Computed values

| Crystal | Symmetry | System | Method | Remark | Result |
|---|---|---|---|---|---|
| CaCH2Se3Cl | C2/m | - | SevenNet-0 (machine-learned potential) | - | mean atomic volume 21.1 Å³ per atom |
| rhombohedral bismuth iron oxide | - | (0001) in-plane biaxial strain of +1.5%, no out-of-plane cell relaxation | PBEsol | doubtful | direction-averaged hole mass mh (harmonic mean) 3.400 m0; E(ε) − E(0) 5.381 meV per atom |
| Cu3PO4F3 | R3 | keeping the Sn3PO4F3 lattice | vdW-DF-cx | - | DOS within ~0.4 eV of EF 0.555 states/eV per atom |
| WSe2 (tungsten(IV) selenide) | - | two-dimensional crystal, under an in-plane biaxial strain of +3% | Stillinger-Weber (force field) | - | E(ε) − E(0) 25.68 meV per atom; mean in-plane stress (σxx + σyy)/2 (negative in compression) 4.141 N/m |
| ScInYN3 | P-3m1 | - | PBE | - | direction-averaged hole mass mh (harmonic mean) 0.427 m0; Voigt–Reuss–Hill shear modulus 107.1 GPa; VRH Young's modulus 265.5 GPa; C11 330.6 GPa; C12 97.91 GPa |
| Ru6Ir | P-3m1 | - | PBEsol | - | mean atomic volume 13.4 Å³ per atom |
| VSnSe4 | - | two-dimensional crystal | PBEsol | doubtful | degree of spin polarisation around EF 35.34 %; largest on-site spin moment 0.639 μB |
| In5Sb3Bi2 | R3m | - | PBE | - | cell parameter a 4.753 Å; lattice parameter c 58.21 Å; ρ_calc 5.936 g/cm3; mean nearest-neighbour (NN) spacing 2.897 Å |
| Si3GeSn2 | Imm2 | - | LDA | - | mean atomic volume 24.2 Å³ per atom |
| Rb2CdF2Cl2 | P4/mmm | - | LDA | - | average electron effective mass 0.47 m0 |
| Hf2Zr2C3N | R3m | +2% strain applied along the [0001] axis | PBEsol | - | mean atomic volume 12.4 Å³ per atom |
| InAl2Bi3 | I-4m2 | - | PET-MAD-S 1.6+D3(BJ) (machine-learned potential) | - | mean atomic volume 33.7 Å³ per atom |
| Al8Te4Se3S | P3m1 | - | r2SCAN+D3(BJ) | - | cell parameter a 3.890 Å; lattice parameter c 33.57 Å; ρ_calc 3.756 g/cm3; mean nearest-neighbour (NN) spacing 2.529 Å; smallest first-neighbour distance of tellurium 2.621 Å; longest Te bond length in the first coordination shell 2.622 Å |
| Nb4CN3 | Cm | - | LDA | - | mean atomic volume 10.6 Å³ per atom |
| PbSiGe2 | Ima2 | C2 ordered phase | PET-OMAD-S (machine-learned potential) | - | mean atomic volume 26.0 Å³ per atom |
| Pt3Pd3GeSi2 | P-62m | +2.4% equibiaxial strain in (0001) | PBEsol | - | DOS within ~0.2 eV of EF 0.183 states/eV per atom |